First-principles data

Calculations on tetragonal ThFeP2 (space group P4/nmm) with DFT (r2SCAN) yield a largest site-resolved magnetic moment of 1.26 Bohr magnetons, a magnetization of 0.00 T, an abs((N_↑ − N_↓)/(N_↑ + N_↓)) at E_F of 0.0 % and an energy by which FM order is favored over the best competing order of -22 meV per magnetic atom.